compound, space group, system, theory, remark, result
hafnia, Pca2₁, "substitutional tantalum impurity at the hafnium site complexed with a substitutional magnesium impurity at the hafnium site, charge 0, spin 1/2, about C1 symmetry, nucleus: O with 3 Hf at 2.05 to 2.15 Å, 2.76 Å from the atom with the most spin", DFT-HSE06, this charge is never the stable one; the electron may be partly the host's own, "¹⁷O A_iso -5.36 MHz; axial component of the ¹⁷O hyperfine tensor, (A∥ − A_iso)/2 -4.36 MHz; ¹⁷O NQCC 2.35 MHz; quadrupolar asymmetry parameter ηQ 0.67; Voronoi atomic spin population ρ 0.022 electrons; atomic s spin population ρs (PAW sphere) 0.001 electrons"
alpha-aluminum oxide, R-3c, "substitutional zinc impurity at the aluminum site complexed with a substitutional magnesium impurity at the aluminum site, charge -1, spin 1/2, about C1 symmetry, nucleus: O with 3 Al at 1.82 to 1.96 Å and 1 Mg at 2.09 Å, 2.73 Å from the atom with the most spin", PBEsol on HSE06 geometries, "HSE06, which gave the structure, may spread the hole too far", "¹⁷O A_iso -4.88 MHz; axial component of the ¹⁷O hyperfine tensor, (A∥ − A_iso)/2 -11.8 MHz; Voronoi atomic spin population ρ 0.074 electrons"